Computed values

- the aqueous cleavage of the Si-N bond of Si(SiH3)(NH2)2-NHSiH3 (a cluster model of silicon-rich nitride) by HF with H3O⁺, 3 further explicit waters, etchant at 1 mol/L, its parts already together, associative path: r2SCAN-D4/SMD//B3LYP-D4 (remark: this method missed its lab check; the change with temperature is unreliable; probably overstates the barrier, as another protonated group would leave first; ωB97M-V's Si-N barriers are far below those from measured etch rates) log₁₀(k$_{TST}$/s⁻¹) per bond (80 °C, [preassociated etchant] = 1 M) 8.2
- antipolar Pbca phase of HfO$_2$ with 3.12% cation-site Y and 1.56% anion-site F substitution, zero stress, one Hf$_{31}$YO$_{63}$F special quasirandom structure (SQS): DFT (PBEsol) (remark: not checked against measurements) energy above the polar orthorhombic phase (Pca2_1) -15.2 meV per formula unit
- polar Pca2₁ phase of HfO$_2$ with 6.25 cat.% Y and compensating vacancies on 1.56% of O sites, (111) thin film under +1% epitaxial strain, equal biaxial, one Hf$_{30}$Y$_2$O$_{63}$ SQS supercell, single-domain, Cartesian 1 along the longest lattice vector of the polar cell, 3 along +P with fluorite as the zero of polarization: DFT-LDA (remark: not checked against measurements) e$_{33}$ -1.23 C m⁻², e$_{31}$ -1.21 C m⁻², e$_{32}$ -1.30 C m⁻², e$_{15}$ -0.14 C m⁻², e$_{24}$ 0.70 C m⁻²
- gas-phase reaction CH3F → CHF + H2: r2SCAN-D4//ωB97M-V (remark: the same calculation in ωB97M-V missed its lab check on main-group barriers) activation enthalpy of an individual reaction step at 298 K 395.8 kJ mol⁻¹
- beta-silicon nitride, arsenic replacing nitrogen ($\mathrm{As_{N}}$), N site, CN = 3 (Si), d$_{avg}$ = 1.74 Å, M = 1 μB (q = -3), 0 μB (q = -4): DD-r2SCAN (remark: it has rearranged away from the named sites; one charge is never the lowest (negative U); an unsure charge correction; such values missed their lab check) vertical emission energy for radiative capture of an electron by the defect in charge state -3 0.28 eV, vertical photoionization energy for electron emission from charge state -4 2.36 eV, vertical photoluminescence energy for hole capture at charge -4 4.59 eV, vertical photoionization energy for hole emission from charge state -3 6.67 eV
- aqueous [Fe(C2H3N3)2(H2O)4]³⁺, octahedral, sextet, ligand bound by 2 ring N, protonated at ring N ×2; ligand, in any protonation state: 1,2,4-triazole: ωB97M-V/SMD//B3LYP-D4 with no outer waters HOMO eigenvalue -11.028 eV, lowest unoccupied MO energy (orbital may be spatially diffuse) -2.487 eV, continuum solvation free energy ΔG$_{solv}$ -1592.2 kJ mol⁻¹, dipole moment μ about the centre of mass 5.25 D
- elementary step cyclo[CH(SiI)CHCHCHCH]* ⟶ cyclo[CH(Si)CHCHCHCH]* + I* on the Ni-terminated (100) facet of δ-Ni$_2$Si in the cell setting b < a < c: optB88-vdW//rev-vdW-DF2 (remark: not checked against measurements) ΔE$_{rxn}$ (species adsorbed separately) -0.86 eV
- a-InGaZnO$_4$ (low density, 5.53 g/cc), O atom (bonded to 1 In, 1 Ga and 1 Zn; 3.01 Å from the defect) at an O vacancy holding two H (charge 0; as two H on metals; the missing O was bonded to 1 In and 2 Ga; nearest metals Ga at 1.6 Å, In at 2.2 Å, Ga at 2.5 Å, Zn at 2.9 Å and Ga at 3.6 Å): r2SCAN meta-GGA (remark: not checked against measurements; a learned potential made the glass; with the core hole its sign may differ) O 1s XPS binding energy shift (initial-state approximation) referenced to the mean of all O sites in the defect-free film -0.07 eV, initial-state O 1s core-level binding energy shift relative to the same atom in the defect-free structure 0.26 eV
- cubic strontium titanate in Pm$\bar{3}$m, copper replacing titanium ($\mathrm{Cu_{Ti}}$): r2SCAN meta-GGA (remark: this charge state isn't settled) QTAIM charge of the Cu atom with the defect in the +1 charge state 1.56 e
- 4H-silicon carbide in P6$_3$mc, indium replacing silicon ($\mathrm{In_{Si}}$), Si_h site, net magnetic moment 1 μB when the charge is 0 and 0 μB when it is -1: HISS (remark: such values missed their lab check) luminescence band width at 0 K for capture of an electron by the defect with charge 0 0.42 eV
- polar Pca2₁ phase of HfO$_2$ with 3.12 cat.% Ca and compensating vacancies on 1.56% of O sites, (001) growth plane, 0% biaxial strain, disorder represented by a single quasi-random Hf$_{31}$CaO$_{63}$ supercell: r2SCAN+rVV10 (remark: not checked against measurements) average clamped static dielectric constant 20.8, out-of-plane static dielectric constant at fixed strain 21.7, average ion-clamped dielectric constant ε$_∞$ 4.67, ε$_a$ at fixed strain (static, long axis) 18.7, κ along b (static, fixed strain) 22.1, ε$_c$ at fixed strain (static, polar axis) 21.7
- single Ru atom adsorbed on Ta(110): r2SCAN+rVV10 (remark: this method missed its lab check on barriers) minimum activation energy for surface diffusion by hopping 0.676 eV
- Y,F-codoped polar orthorhombic ZrO$_2$ (Pca2₁) with Y on 12.5% of cation sites and F on 6.25% of anion sites, stress-free, single Zr$_{28}$Y$_4$O$_{60}$F$_4$ special quasirandom structure, collective polarization reversal through the Pbcm intermediate with oxygen crossing the cation planes: DFT (PBEsol) (remark: not checked against measurements) transition-state energy for polarization switching, relative to the initial polar state 130.8 meV per formula unit, energy of the polarization-reversed state with respect to the starting state, for a fixed dopant arrangement 1.8 meV per formula unit, spontaneous polarization P$_s$ (half the switched charge along c) 63.1 μC/cm²
- gas-phase reaction TaCl2(OiPr)3 → TaCl(OiPr)3 + Cl: ωB97M(2)//PBE0-D3(BJ) enthalpy of bond dissociation at 298 K 443.4 kJ mol⁻¹
- (CH$_3$)$_3$CN adsorbate on the silicon-terminated (112) face of tetragonal-phase WSi$_2$: rev-vdW-DF2 net atoms-in-molecules (AIM) charge of the adsorbate -1.43 e, work function change upon adsorption at one adsorbate per 1.24 nm² -0.54 eV, top harmonic vibrational frequency of the adsorbed species 3017 cm-1
- an isolated pair of neutral Na and Cd atoms, lowest electronic state found, spin-unrestricted: scalar-relativistic r2SCAN difference between the numbers of majority- and minority-spin electrons at 0.2 Å 1, difference between the numbers of majority- and minority-spin electrons at 0.25 Å 1, difference between the numbers of majority- and minority-spin electrons at 0.3 Å 1, difference between the numbers of majority- and minority-spin electrons at 0.35 Å 1, difference between the numbers of majority- and minority-spin electrons at 0.4 Å 3, difference between the numbers of majority- and minority-spin electrons at 0.45 Å 3
- 3-atom Cu cluster on H-covered Si(100)-(2×1), each dimer atom bearing one H, adsorbed without reacting with the surface: r2SCAN+rVV10 (remark: this method missed its lab check; rests on an intact structure that is metastable against reacting with the surface; the flat form isn't level) energy of the heaped or upright form less the flat-lying form 0.56 eV
- zinc-blende GeSi, tungsten at an interstitial site ($\mathrm{W_{i}}$), ordered host, defect in charge state 0: r2SCAN + T-matrix and Boltzmann transport (remark: this method missed its lab check; the real, disordered material conducts heat much less well) threshold defect concentration (10% decrease in lattice thermal conductivity κ$_{lat}$, 300 K) 1.7e+18 per cm³, threshold defect concentration (50% decrease in lattice thermal conductivity κ$_{lat}$, 300 K) 2.1e+19 per cm³
- aqueous conversion of [Sn(C6H4O2)(OH)2(H2O)2] (octahedral, singlet, ligand bound by 2 phenolic O) to [Sn(C6H4O2)(OH)2(H2O)] (trigonal bipyramidal, singlet, ligand bound by 2 phenolic O), balanced by liquid water; ligand, in any protonation state: catecholate: r2SCAN-D4/SMD//B3LYP-D4 with no outer waters (remark: not checked against measurements) standard Gibbs free energy change at 25 °C 22.3 kJ mol⁻¹
- gas-phase dissociative ionization e⁻ + MgH(OEt) → MgH⁺ + OEt + 2 e⁻: r2SCAN-D4//ωB97X-D3(BJ) (remark: not checked against measurements; a structure keeps a stray imaginary mode) 0 K thermochemical limit for the reaction 10.94 eV
- perovskite-structured LaAlO$_3$, (001) film at +3% biaxial strain, space group Imma, pseudocubic axes a ≤ b: DFT-LDA (remark: the same calculation in PBEsol on the r2SCAN+rVV10 structure missed its lab check) optical relative permittivity parallel to a 4.79, relative permittivity at optical frequencies for E ∥ b 4.79, optical permittivity ε$_∞$ along c 4.63
- porous organosilicate glass (SiCOH) with two methyl groups to three Si (modelled as Si27C18O45H54), one H2 molecule, at one cell's lowest site, centred 2.78 Å from the nearest atom of the undisturbed glass, closest contact H to H 2.68 Å: rev-vdW-DF2 on r2SCAN+rVV10 geometries (remark: not checked against measurements; the glass is a bond-switching model) binding energy of the dissolved species in the host (free gas as zero, negative if bound) -0.10 eV
- Ga$_2$O$_3$ (gallium oxide) in C2/m, cleavage on the (100) plane, isostructural with β-Ga2O3, a > c > b, 104° between a and c, split at a 1.83 Å gap between atomic planes, exposing oxygen on each side: r2SCAN+rVV10 on r2SCAN geometries (remark: not checked against measurements) ideal work of separation to form two surfaces relaxed with (1×1) periodicity 1.775 J m⁻², rigid decohesion energy (sum over both surfaces, no relaxation) 2.23 J m⁻², ideal cleavage strength (rigid separation, estimated at the opening where the r2SCAN stress peaks) 17.8 GPa
- TiSi$_2$ (titanium disilicide) in Fddd, randomly placed interstitial N atoms, c = 11.9/100 per lattice site: DFT (PBEsol) (remark: a cell changed shape, which a film might not allow) d$_{min}$(N–N) 2.65 Å, shortest N–Ti distance 1.93 Å, shortest N–Si distance 1.71 Å, d$_{min}$(Ti–Ti) 2.96 Å, shortest Ti–Si distance 2.42 Å, d$_{min}$(Si–Si) 2.34 Å
- step in which adsorbed Al(CH3)3 and adsorbed RhCl3 react to give adsorbed Al(CH3)3Cl and adsorbed RhCl2 on Al/Rh-terminated RhAl(110): harmonic transition-state theory on optB88-vdW//rev-vdW-DF2 (remark: the same calculation in rev-vdW-DF2 missed its lab check on barriers; a pose with a barely broken bond is lower; close to its periodic image, so may depend on the cell's size; further bonds break past the saddle) log10 of the reverse rate constant in s⁻¹ at 300 °C, per site at unit coverages 6.6
- gaseous InMe2(NC4H8)⁻, doublet, anion of: dimethyl(pyrrolidino)indium: ωB97X-D3(BJ) In–C distance (center to ligand) 2.217 Å, interatomic distance d(In-N) 2.138 Å, angle C-In-C 113 degrees, C-In-N bond angle 104 degrees
- interface model of monoclinic ZrO$_2$(001) on a-SiO$_2$, O atom (bonded to 2 Si at 1.61 Å with an angle of 155°; 6.7 Å into the amorphous SiO2 from the interface) in a stack: PBEsol ΔSCF on HSE06 geometries (remark: atoms' shifts narrowly missed their lab check; one small model of the interface; includes this model's interface dipole) ΔE$_B$(O 1s) relative to the average inside monoclinic ZrO$_2$ 2.02 eV, initial-state part of the O 1s shift (relative to the mean line inside the monoclinic ZrO2) 0.07 eV, final-state (screening) part of the O 1s shift (relative to the mean line inside the monoclinic ZrO2) 1.95 eV
- Ge–H bond scission by HF$_2$⁻(aq) in the SiGe model cluster Ge(SiH$_3$)$_2$(OH)–H, 3 more waters included explicitly, 1 mol dm⁻³ etchant, proceeds directly with no adduct: ωB97M-V/SMD//B3LYP-D4 (remark: this method missed its lab check; ωB97M-V's barriers for Ge and SiGe are far above those from measured etch rates) ΔE‡_elec(gas) contribution to ΔG‡ (25 °C) -0.5 kJ mol⁻¹, continuum solvation component of the Gibbs free energy barrier at 25 °C 57.8 kJ mol⁻¹, ΔZPE term of the free-energy barrier ΔG‡ at 25 °C -0.1 kJ mol⁻¹, ΔH$_{therm}$ contribution to ΔG‡(25 °C) 1.2 kJ mol⁻¹, −TΔS‡ at 25 °C 50.9 kJ mol⁻¹
- Si substituting for Co at the coincidence interface of Si-terminated CoSi2(111) with Ta-terminated WC-type TaN(0001), antisite coverage of 1 per 0.86 nm², lattice matching 7:12 (surface cells), θ = 10.9°, ε(TaN) = -2.2%, -2.2%: r2SCAN meta-GGA (remark: not checked against measurements; an idealized interface, with no sites tried inside the TaN; the conductor would break within itself first) free-surface segregation energy from a substitutional site in bulk CoSi2 (negative if bound) (antisite atom on the TaN fracture surface) -0.62 eV
- HfO$_2$ on InGaZn$_4$O$_7$ (both amorphous), model's only O atom bonded to one Hf, one In and one Zn in the amorphous InGaZn4O7 in a stack: PBEsol on HSE06 geometries (remark: atoms' shifts narrowly missed their lab check; one small model of the interface) O 1s ΔBE (initial state) vs. the a-InGaZn$_4$O$_7$ interior average -0.57 eV
- amorphous mixed oxide of indium, gallium and zinc in the atomic proportions 4:2:3, In atom (bonded to 4 O; to 5 O without the defect; 2.22 Å from the defect) at an O vacancy (charge +2; the missing O was bonded to 1 In, 1 Ga and 1 Zn; nearest metals Zn at 2.2 Å, In at 2.2 Å, Ga at 2.3 Å, Zn at 3.3 Å and In at 3.4 Å): r2SCAN meta-GGA (remark: not checked against measurements; a learned potential made the glass; without the cell's charged background, about 0.2 eV higher per unit of positive charge; with the core hole its sign may differ) In 1s XPS binding energy shift (initial-state approximation) referenced to the mean of all In sites in the defect-free film 0.31 eV, initial-state In 1s core-level binding energy shift relative to the same atom in the defect-free structure 0.51 eV
- MoH2(EtCp)2 adsorbed on Mo(110): detailed balance with unit sticking on rev-vdW-DF2 (remark: this method missed its lab check on binding energies) base-10 logarithm of the desorption rate constant in s⁻¹ at 200 °C -33.8, base-10 logarithm of the desorption rate constant in s⁻¹ at 300 °C -24.7, base-10 logarithm of the desorption rate constant in s⁻¹ at 400 °C -18.4